First-principles data

At the B3LYP-D4/C-PCM with 12 explicit outer waters level, [Zn(C5H7NO4)(H2O)4](aq) (octahedral, singlet, ligand bound by 1 amine N and 1 carboxyl O; ligand, in any protonation state: L-glutamate) shows an average bond distance between Zn and the carboxyl O of the ligand of 2.100 Å, a mean zinc–amine nitrogen bond length of 2.138 Å, an average zinc–water bond length of 2.153 Å, a number of solute–outer water hydrogen bonds with the solute as donor of 5 and a H-bond count with outer waters (solute as acceptor) of 7.